First-principles data

Compound & Case & Method & Remark & Result \\
\hline
(3-dimethylaminopropyl)dimethylindium adsorbed on hydroxylated α-Al2O3(0001), with 15.3 bridging OH per nm² & 0.73 intact molecules per nm² & r2SCAN+rVV10 & - & shortest In-O bond length between adsorbate and surface 2.72 Å; largest adsorption-induced change in In-N bond length 0.172 Å; largest adsorption-induced change in In-C bond length 0.019 Å; largest adsorption-induced change in C-N bond length -0.010 Å \\
InMe3 adsorbed on amorphous Si2N2O with 1.7 NH2, 3.4 OH and 3.4 NH per nm² & 0.85 intact molecules per nm² & r2SCAN+rVV10 & one small patch, and a learned potential made the glass; the surface is metastable, as it has a lower form & shortest In-O bond length between adsorbate and surface 2.37 Å; largest adsorption-induced change in In-C bond length 0.021 Å \\
In(NMe2)3 adsorbed on bare β-Ga2O3(010) & 0.73 intact molecules per nm² & r2SCAN+rVV10 & the surface is metastable, as it has a lower form & shortest In-O bond length between adsorbate and surface 2.08 Å; shortest N-Ga bond length between adsorbate and surface 1.98 Å; largest adsorption-induced change in In-N bond length 0.365 Å; largest adsorption-induced change in C-N bond length 0.038 Å; largest adsorption-induced change in C-H bond length -0.011 Å \\